When rhombohedral NiAg in R-3m, #166 is calculated with PBEsol (remark: doubtful), the N(E) within ~0.2 eV of EF is 0.992 states/eV per atom and the DOS spin polarization near EF is -42.91 %.
We ran PET-OMAD-S (machine-learned potential) on rhombohedral Nb2Zr3N5 in R-3m, #166 and found that its average volume per atom is 11.2 Å³/atom.
We ran Stillinger-Weber (force field) on monoclinic Hg5Se2Te3 in C2, #5 ((001) in-plane biaxial strain of -1.5%) and found that its average volume per atom is 30.9 Å³/atom.
When AlB2-type tungsten diboride is calculated with BLYP, the lowest q = 0 optical phonon frequency ν_opt (minus sign if imaginary) is 122.8 cm^-1.
We ran PBEsol on cubic W3GaN in Pm-3m, #221 (-1.2% [001] uniaxial strain) and found that its N(E) within ~0.2 eV of EF is 0.475 states/eV per atom, its E_strained − E_unstrained is 3.370 meV per atom and its stress along the uniaxial loading direction (positive for tension) is -6.528 GPa.
We ran PBE on a sheet of WMoSe4 (remark: doubtful: it includes the strain energy of another functional's geometry) and found that its ΔEf is -0.52 eV per atom.
We ran MACE-MPA-0 (machine-learned potential) on monoclinic HfZr3Si4 in Pm, #6 and found that its ΔEf is -0.92 eV per atom.
When rhombohedral CdNiSe2 in R3m, #160 ((0001) in-plane biaxial strain of +1.6%) is calculated with PBE, the magnetic moment is 0.28 μB per atom.